Calculated properties

With r²SCAN+rVV10, we obtain for Ag substituting for Cu at the coincidence interface of Al-terminated θ-CuAl2(001) with two sheets of graphene (one solute atom per 1.08 nm², matched at 3:20 surface cells, rotated by 15°, graphene strained by 3.5% and -0.4%) (remark: the same calculation in r2SCAN missed its lab check; an idealized interface, with no sites tried inside the graphene) a Rice-Wang change in work of separation per solute atom, solute on the CuAl2 fracture surface (negative if embrittling) of 0.04 eV and a change in ideal work of separation per unit area on solute segregation, solute remaining on the CuAl2 surface of 0.01 J/m².
With PBEsol ΔSCF on r²SCAN geometries, we obtain for a substitutional silicon impurity paired with a substitutional magnesium impurity in C [Fd-3m, #227] (charge 0, atom: C with 3 C at 1.52 to 1.54 Å and 1 Si at 1.82 Å, 1.8 Å from the defect) (remark: such values missed their lab check; one k-point can split like atoms by about 0.3 eV) a ΔEB(C 1s) relative to the perfect crystal of -1.52 eV.
With r²SCAN, we obtain for a (111)-oriented surface of TiO2 [P4_2/mnm, #136] (rutile-structure slab of 15.3 Å, stepped cleavage in a 5.46 × 10.69 Å, 102° cell, Ti atom at a depth of 0.75 Å from the outermost atom) (remark: may depend on the slab's thickness; the clean faces are a reconstruction, which may need heat to form) a partial charge from Bader analysis of 2.29 e and a d_min(Ti-O) of 1.79 angstrom.
Calculations on F bound to the C vacancy in Ti2CN [I4_1/amd, #141] (F-Ti coordination number 6, one N leaves its site to form the antisite N_C, incl. vacancy formation, μ_F from F2(g), μ_C from the pure element) with RPBE on rescaled r²SCAN geometries (remark: not checked against measurements) yield a heat of solution without zero-point correction of -2.44 eV and an E_sol incl. r2SCAN ZPE of -2.43 eV.
With r²SCAN on r²SCAN+rVV10 geometries, we obtain for a C atom (in C8H17Cu2N2; bonded to 2 N and C) of the adsorbed product of the step O-H* + [Cu(iPr-amd)]2 → O-Cu2(iPr-amd)* + HiPr-amd (iPr-amd = N,N'-diisopropylacetamidinato) on hydroxyl-terminated α-Al2O3(0001) at a bridging OH coverage of 15.3 nm⁻² (surface coverage 0.73 nm⁻²) (remark: the product may have lower forms) a ground-state QTAIM charge of C of 1.21 e.
Calculations on a Zn atom (bonded to 4 O; 3.79 Å from the defect) at an O vacancy (charge 0; the missing O was bonded to 2 Ga and 1 Zn; nearest metals Ga at 1.7 Å, Ga at 1.7 Å, Zn at 2.8 Å, Ga at 3.2 Å and Ga at 3.3 Å) in amorphous In-Ga-Zn oxide (In:Ga:Zn = 1:3:2) with LAK on r²SCAN geometries (remark: such values missed their lab check; a learned potential made the glass) yield a ⁶⁷Zn quadrupole coupling C_Q (eQV_zz/h) of -36.0 MHz.
Calculations on hydrogen in an interstitial position paired with substitutional oxygen on the arsenic site in cubic GaAs (total magnetic moment 0 μB for q = +2 and 1 μB for q = +1) with HISS (remark: one charge is never the lowest (negative U); other motions may carry the capture; one vibration describes it poorly; such barriers missed their lab check, and real ones can be far lower) yield an Eb (Marcus), electron capture, q = +2 of 0.06 eV.
With r²SCAN+rVV10, we obtain for a single Ni atom adsorbed on Mo(110) at a biaxial strain of −3% a shortest adatom–Mo bond length at the global-minimum site of 2.38 angstrom, a height above the topmost atom of the clean surface at the most stable adsorption site of 1.80 angstrom, a QTAIM (Bader) charge at the minimum-energy site of -0.37 e and an abs(ms) of the adatom from Hirshfeld partitioning, lowest-energy adsorption site of 0.00 μB.
Calculations on third transition state, HF2⁻(aq) cleavage of Si-Si in Si(OH)3-SiH2F (cluster model of Si) (3 further explicit waters, etchant at 1 mol/L, associative path; at this point: H transfer) with B3LYP-D4/C-PCM yield a Si–Si distance to the leaving group of 4.011 angstrom and a magnitude of the imaginary vibrational frequency of 1131 1/cm.
With ωB97M-V/SMD//B3LYP-D4, we obtain for Si-O scission of Si(CH2OH)(OH)2-OSiH3 by H2O in pure water, modelling a low-k film or a silane-derived monolayer (associative route in pure H₂O, 3 explicit waters in addition to the reactants) (remark: this method missed its lab check; in ωB97M-V/SMD it lies below a neighboring minimum, so is no barrier from that side) a Gibbs free energy of the first transition state (Si-O bond formation and 2 H transfers) relative to the separated reactants at 25 °C of 79.1 kJ mol⁻¹ and a ΔG(TS2, Si–O cleavage + H transfer) vs. separated reactants at 25 °C of 78.5 kJ mol⁻¹.
With r²SCAN, we obtain for a Zn atom (bonded to 5 O; 3.28 Å from the defect) at an O vacancy holding two H (charge 0; as two H on metals; the missing O was bonded to 1 Ga and 3 Zn; nearest metals Ga at 1.6 Å, Zn at 2.1 Å, Zn at 2.2 Å, Zn at 2.7 Å and Zn at 3.4 Å) in a-InGaZnO (In:Ga:Zn = 1:3:6) (remark: such values missed their lab check; a learned potential made the glass) a ⁶⁷Zn quadrupole coupling C_Q (eQV_zz/h) of 33.7 MHz and an EFG asymmetry parameter η of 0.14.
Calculations on C/D0_23-ZrAl3(110) (Al-terminated), with C as atoms (surface cell area 1.47 nm²) with rev-vdW-DF2 yield an electron work function at a surface coverage of 0.7 nm⁻² of 4.21 eV and a mean Bader charge per adsorbate at 0.7 per nm² of -3.15 e.
Calculations on substitutional strontium on the zirconium site paired with substitutional aluminum on the zirconium site in monoclinic ZrO2 (charge -3, atom: O with 1 Al at 1.81 Å, 1 Zr at 2.02 Å and 1 Sr at 2.39 Å, 1.8 Å from the defect) with HSE06 ΔSCF on r²SCAN geometries (remark: such values missed their lab check) yield a ΔEB(O 1s) relative to the same site in the perfect lattice of -1.33 eV and an O 1s core-level shift with respect to the site-averaged pristine bulk value of -1.58 eV.
Calculations on cleavage of SiH3Cl* into SiH2Cl* + H* on a NbSi2(10-12) slab terminated by Si and pre-covered by 3.9 N(CH3)2 per nm² (surface cell area 1.53 nm²) with r²SCAN+rVV10//rev-vdW-DF2 (remark: the same calculation in rev-vdW-DF2 missed its lab check on clean surfaces' barriers; the layer rearranges into a higher form than its reference, and a lower one may exist) yield an Ea,rev (from separately adsorbed products) of 1.15 eV.
Calculations on an isolated slab with 6 metal-atom layers built from bulk P21/c ZrO2 in the (-111) orientation (bare, defects per 44 Å²: 1 Be on Zr and 1 V_O, dopant position: cation layer 1 (surface)) with PBEsol on r²SCAN+rVV10 geometries (remark: not checked against measurements) yield a dopant solution energy per Be atom, wurtzite BeO consumed and monoclinic ZrO2 released of 1.062 eV per Be and a vacuum-level offset of the doped film minus that of the undoped film (dopant-side face relative to the opposite face) of 0.23 eV.
With r²SCAN, we obtain for a C dangling bond (backed by three Si) near the interface of Al2O3 on 4H-SiC(0001) (0.9 Å into the 4H-SiC from interface 2, the C face, (000-1), of 4H-SiC against Al2O3, total charge +1, reaction: among the atoms of C-H + H on an anion, a step that breaks C-H, C-Al, O-Al and O-H and forms C-H, C-H, O-Al, Al-O, O-Al, Al-H and Al-O) (remark: one path at one site in one model; a more direct path may be much lower; only H's modes are counted; not checked against measurements) a zero-point vibrational energy (ZPVE) correction to the forward barrier height, with H of -0.207 eV, a change in forward barrier height due to zero-point energy, deuterated of -0.146 eV, a ΔZPE of the reverse barrier with hydrogen of -0.188 eV, a change in reverse barrier height due to zero-point energy, D case of -0.133 eV, a ZPE correction to ΔE_rxn with ordinary hydrogen (protium) of -0.019 eV and a reaction ZPE change, products minus reactants, with D of -0.013 eV.
With r²SCAN+rVV10, we obtain for the reaction I* + H* → HI(g) (recombinative desorption) at the two atoms of one dimer (Ge-I and Ge-H) on otherwise clean germanium (001)-(2×1) surface (2.56 nm² surface cell) (remark: this method missed its lab check on barriers; a lower path may exist; no saddle was found) an activation energy Ea of 2.24 eV.
Calculations on a silicon-on-nitrogen antisite paired with substitutional germanium on the silicon site in β-Si3N4 (ground-state configuration in each charge state) with r²SCAN (remark: not checked against measurements) yield a relaxation volume of the defect with charge -1, electron chemical potential at the VBM of 12.8 Å³, a charge-state -1 relaxation volume, Fermi level pinned to the conduction band edge of 10.5 Å³, a rate of change of the formation energy with equibiaxial tensile strain in (001), charge -1, Fermi level at the top of the valence band of -271 meV/%, a minimum ∂E_form/∂ε over orientations, uniaxial tension along [100] with lateral relaxation, charge state -1, Fermi level at Ev of -232 meV/% and a maximum strain derivative of the defect formation energy over orientations, uniaxial tension along [100], charge state -1, Fermi level at the VBM of 116 meV/%.
With transition-state theory with Eckart tunneling on PBE0-D3(BJ)//ωB97X-D3(BJ), we obtain for the gas-phase abstraction Ni(tmeda)Cl2 + Cl → Ni(CH3N(CH3)CH2CHN(CH3)CH3)Cl2 + HCl (tmeda: tetramethylethylenediamine) (remark: not checked against measurements; spin-contaminated; part of the path wasn't followed, so the barrier may be higher; overstated, as the saddle lies below the reactants) a log₁₀[k∞(100 °C)/(cm³ molec⁻¹ s⁻¹)] of -9.4, a log₁₀[k∞(200 °C)/(cm³ molec⁻¹ s⁻¹)] of -9.4, a log₁₀[k∞(300 °C)/(cm³ molec⁻¹ s⁻¹)] of -9.3 and a log₁₀[k∞(400 °C)/(cm³ molec⁻¹ s⁻¹)] of -9.3.
With ωB97M-V/SMD//B3LYP-D4, we obtain for the Si–H bond-breaking reaction of the model silicon cluster Si(SiH3)3-H with HF2⁻ in water (associative path, 1 extra explicit water, 1 M etchant) (remark: this method missed its lab check; rough, as its top isn't a saddle; with so few waters the barrier may be far off) a gas-phase electronic contribution to the activation free energy at 25 °C of 34.9 kJ mol⁻¹, a solvation contribution to the Gibbs free energy of activation (implicit solvent, 25 °C) of 12.7 kJ mol⁻¹, a zero-point component ΔE_ZPE of the Gibbs activation energy at 25 °C of -2.3 kJ mol⁻¹, a thermal enthalpy term ΔH‡_therm of the Gibbs energy of activation at 25 °C of 5.0 kJ mol⁻¹ and an entropy term (-TΔS) of the free energy barrier at 25 °C of 39.1 kJ mol⁻¹.
With r²SCAN, we obtain for an O atom (bonded to 1 In and 3 Zn; 2.77 Å from the defect) at interstitial H (charge -1; as H on metal; nearest metals Zn at 1.7 Å, Zn at 1.7 Å, Zn at 2.6 Å, Zn at 2.7 Å and Zn at 2.9 Å) in amorphous In-Zn oxide (In:Zn = 1:2) (remark: such values missed their lab check; a learned potential made the glass; usually not the lowest form at this charge; includes a lasting rearrangement of the glass) a ¹⁷O quadrupole coupling C_Q (eQV_zz/h) of 2.55 MHz and an EFG asymmetry parameter η of 0.57.
With HSE06 (partly with r²SCAN force constants) + T-matrix and Boltzmann transport, we obtain for Ge on Zn's site in zinc-blende ZnSe [F-43m] (charge +2, no free-carrier scattering, 1e20 defects/cm³) (remark: the same calculation in r2SCAN missed its lab check on dopants that give free carriers; the defect's scattering is probably a little low; the change in the bonds probably reaches beyond the atoms calculated) a lattice thermal conductivity at 300 K with a boundary scattering length of 20 nm of 3.34 W/(m K), a lattice thermal conductivity at 300 K with a boundary scattering length of 100 nm of 6.30 W/(m K) and a lattice thermal conductivity at 300 K with a boundary scattering length of 1000 nm of 10.5 W/(m K).
Calculations on Si–N bond cleavage in the silicon nitride cluster model Si(NH2)(OH)2-NHSiH3 by HF with H3PO4 in aqueous solution (microsolvated by 3 additional H2O, c(preassociated etchant) = 1 mol/L, competing associative path, not the lowest path found) with PBE0-D3(BJ)/SMD//B3LYP-D4 (remark: this method missed its lab check; rough, as a constrained structure stands in for a saddle; ωB97M-V's Si-N barriers are far below those from measured etch rates) yield a ΔG‡ at 25 °C (maximum rise in G from the reactants or any prior minimum) of 34.4 kJ mol⁻¹.
With HSE, we obtain for tungsten in an interstitial position in hexagonal GaN (charge +1, spin 1/2, about Cs symmetry, nucleus: Ga with 4 N at 1.89 to 1.98 Å and 1 W at 2.71 Å, 2.71 Å from the atom with the most spin) (remark: the sign means little, as η is near 1) a nuclear quadrupole coupling constant (NQCC) of gallium-69 of -26.0 MHz and an EFG asymmetry parameter η of 0.97.
Calculations on gaseous ZrF3 (name: zirconium trifluoride) with binary-encounter-Bethe (BEB) theory on G0W0 levels//ωB97X-D3(BJ) (remark: not checked against measurements) yield an electron-impact TICS at 10 eV of 0.235 Å², an electron-impact TICS at 12 eV of 0.458 Å², an electron-impact TICS at 15 eV of 0.737 Å², an electron-impact TICS at 20 eV of 2.14 Å², an electron-impact TICS at 30 eV of 4.34 Å² and an electron-impact TICS at 50 eV of 6.55 Å².
With r²SCAN, we obtain for hydrogen in an interstitial position paired with hydrogen in an interstitial position in zinc-blende AlAs [F-43m, #216] (charge 0, nearly D2d symmetry, atom: the other of the defect's two H, with 1 H as neighbours) a largest eigenvalue of the on-site force-constant matrix (all other atoms held fixed) of 29.4 eV/Å², an on-site IFC (intermediate axis, other atoms fixed) of 1.60 eV/Å², a self-force constant along the softest principal axis with the rest of the lattice frozen of 0.36 eV/Å² and a ΔZPE (H − D, harmonic approximation) of 55 meV.
Calculations on the band of the antisymmetric deformation of CH3 bonded to N (mixed with the umbrella of CH3 bonded to N; 17 modes per cell) at the reacting site after the step Hf(NMe2)4 → Hf(NMe2)3* + NMe2* on bare (10-10) facet of AlN (cell area 0.9 nm²) with GGA-PBEsol (remark: not checked against measurements; the product may have lower forms) yield an infrared intensity I⊥ (per cell, field perpendicular to the surface plane) of 26 km/mol.
Calculations on substitutional rhodium on the tin site in rutile SnO2 [P4_2/mnm, #136] (charge 0, spin 1/2, about D2h symmetry, nucleus: O with 1 Rh at 2.01 Å and 2 Sn at 2.06 to 2.07 Å, 2.01 Å from the atom with the most spin, mean of 4 alike) with PBEsol on HSE06 geometries yield an isotropic hyperfine interaction with the oxygen-17 nucleus of -1.66 MHz, an anisotropic part b of the ¹⁷O hyperfine interaction (A∥ = a_iso + 2b) of -6.60 MHz, a CQ(¹⁷O) of 7.14 MHz and a Voronoi spin population of the atom of 0.038 electrons.
With LDA, we obtain for Mg/Zr co-substituted AlN in the layered hexagonal phase, kept flat, with cation-site fractions of 8.33% and 8.33%, respectively (lattice-matched in plane to wurtzite (0001), biaxially strained by +3%, one SQS supercell (Al40Mg4Zr4N48)) (remark: not checked against measurements) an a-axis lattice parameter of 3.253 angstrom and a c lattice parameter of 4.292 angstrom.
Calculations on wurtzite GaN alloyed with Ca and Si at 8.33% and 8.33% of the cation sites, respectively ((0001) film, biaxial strain ε = 0%, one quasi-random cation arrangement in a Ga40Ca4Si4N48 cell) with LDA (remark: the same calculation in r2SCAN+rVV10 missed its lab check) yield an εxx^∞ (x ⊥ c) of 5.68 and a high-frequency dielectric constant parallel to the c axis of 5.86.
Calculations on a gas-phase intermediate on the protolysis route from PtF6 + CH3SH to Pt(CH3S)F5 + HF (triplet, whose only reacting bonds are the old Pt-F and the new H-F) with ωB97X-D3(BJ) yield a r(H–F) for the bond made in the reaction of 1.00 angstrom and a Mayer bond order for the hydrogen–fluorine bond established in the course of the reaction of 0.77.
Calculations on the reaction Rh(EtCp)(CO)2* → Rh(EtCp)(CO)* + CO* on Rh(111) precovered with 7.6 CO per nm² (surface cell area 1.57 nm²) with optB88-vdW//rev-vdW-DF2 (remark: the same calculation in rev-vdW-DF2 missed its lab check on clean surfaces' barriers; any barrier to entering the layer is left out) yield a TS energy vs. gas-phase reactant of -3.00 eV.